r2SCAN+rVV10 gives KTl2RhBr6 [P21/c] an average QTAIM atomic volume of K of 21.1 Å³, an average QTAIM atomic volume of Tl of 31.3 Å³, an average QTAIM atomic volume of Rh of 14.6 Å³ and an average QTAIM atomic volume of Br of 35.0 Å³.
r2SCAN+U predicts that Li4CoF6 [Cmcm] has an average QTAIM atomic volume of Li of 2.8 Å³, an average QTAIM atomic volume of Co of 9.0 Å³ and an average QTAIM atomic volume of F of 12.7 Å³.